| crystal | symmetry | case | functional | remark | eigenvalue of A(²⁹Si) closest to zero [MHz] | ²⁹Si principal hyperfine coupling constant (intermediate in magnitude) [MHz] | ²⁹Si HF tensor principal value Aii (largest in magnitude) [MHz] |
|---|---|---|---|---|---|---|---|
| 3C-SiC | F-43m | Ga on Si's site, 3C polytype, charge 0, spin 1/2, about C3v symmetry, nucleus: Si with 4 C at 1.86 to 1.90 Å, 1.86 Å from the atom with the most spin, mean of 3 alike | hybrid DFT (HSE06) | the isotropic part lacks core polarization | 20.3 | 22.2 | 23.3 |
| HfSiO4 | I41/amd | Si on Hf's site next to a vacancy of Hf, charge 0, spin 1, about C1 symmetry, nucleus: Si with 4 O at 1.60 to 1.70 Å, 4.42 Å from the atom with the most spin | hybrid DFT (HSE06) | the isotropic part lacks core polarization | 15.2 | 16.6 | 17.0 |
| beta-Si3N4 | P63/m | Tc on Si's site, charge 0, spin 1/2, about Cs symmetry, nucleus: Si with 4 N at 1.70 to 1.74 Å, 3.01 Å from the atom with the most spin, mean of 2 alike | hybrid DFT (HSE06) | the isotropic part lacks core polarization | 2.33 | 3.47 | 4.40 |
| diamond cubic Si | Fd-3m | Ge on Si's site next to S on Si's site, charge +1, spin 1/2, about C3v symmetry, nucleus: Si with 4 Si at 2.35 to 2.36 Å, 3.87 Å from the atom with the most spin, mean of 6 alike | hybrid DFT (HSE06) | the isotropic part lacks core polarization | -5.62 | -5.98 | -7.35 |
| zircon (ZrSiO4) | - | F dopant on an O site (F_O), charge 0, spin 1/2, about Cs symmetry, nucleus: Si with 4 O at 1.62 to 1.63 Å, 3.54 Å from the atom with the most spin | hybrid DFT (HSE06) | this charge is never the stable one; the isotropic part lacks core polarization | -9.94 | -10.0 | -12.1 |
| zinc-blende SiGe | F-43m | Sn–vacancy defect pair (Sn_Ge–V_Si), an ordered alloy, charge +1, spin 1/2, about Cs symmetry, nucleus: Si with 4 Ge at 2.40 Å, 6.09 Å from the atom with the most spin, mean of 2 alike | hybrid DFT (HSE06) | sensitive to the k-mesh; the isotropic part lacks core polarization | -4.35 | -4.63 | -10.2 |
| α-quartz silica | - | N–S defect pair (N_O–S_O), charge 0, spin 1/2, about C1 symmetry, nucleus: Si with 2 O at 1.61 to 1.62 Å, 1 N at 1.68 Å and 1 S at 2.09 Å, 1.68 Å from the atom with the most spin | hybrid DFT (HSE06) | the isotropic part lacks core polarization | 34.2 | 36.4 | 37.7 |
| polar orthorhombic hafnium oxide | Pca2_1 | Si–O defect pair (Si_Hf–O_i), charge -1, spin 1/2, about C1 symmetry, nucleus: Si with 6 O at 1.75 to 2.00 Å, part of the defect, 1.76 Å from the atom with the most spin | hybrid DFT (HSE06) | this charge is never the stable one; the electron may be partly the host's own; the isotropic part lacks core polarization | 16.8 | 19.3 | 19.6 |